Simulation summary

glassy InGaZnO4, Ga atom (bonded to 4 O at 1.83 to 1.89 Å), defect-free, melt-quenched sample 6; LAK on r²SCAN geometries (remark: such values missed their lab check; a learned potential made the glass); ⁷¹Ga QCC (C_Q): 15.8 MHz